First-principles data

According to r2SCAN+rVV10, a surface O atom (bonded to Ga, Zn and In, and to Ti of the adsorbate; 1.7 Å below the adsorbate-free surface's top heavy atom) beside intact adsorbed TiCl4 on clean surface of InGaZnO4 in the amorphous phase (adsorption density 0.86 nm⁻²) (remark: one small patch, and a learned potential made the glass) has a bond length O-Ga of 1.93 Å, a bond length O-Zn of 2.01 Å, a bond length O-In of 2.39 Å and a bond length O-Ti (to the adsorbate) of 2.12 Å.